Computed values

Task: estimate the r2SCAN result for the point defect Hg_Tl in Pd3TlH in #221 (substituted fraction x = 1/7).
Answer: lattice parameter a 4.093 Å, mean distance between the dopant and its 12 nearest neighbours 2.897 Å and change in average atomic volume -0.267 %

Task: estimate the r2SCAN result for LaPS in #62.
Answer: lattice parameter a 5.733 Å, b 5.625 Å, lattice parameter c 17.34 Å, D_calc 4.798 g/cm³, mean nearest-neighbor separation 2.671 Å and mean interatomic distance between sulfur and its 5 nearest neighbouring atoms 2.941 Å

Q: What does PBEsol give for thortveitite-type Sc2Ge2O7 in C2/m?
A: The lattice parameter a is 6.515 Å, the b is 8.714 Å and the lattice parameter c is 4.929 Å.

Q: What does r2SCAN give for the point defect In_Ga in La6AuGa in #12 (substituted fraction x = 1/4) (remark: doubtful: the cells may differ in a second way, such as a distortion that only some of them made, so their differences needn't come from the stated change)?
A: The lattice parameter a is 7.691 Å, the b is 7.747 Å, the lattice parameter c is 9.386 Å and the change in average atomic volume is 2.988 %.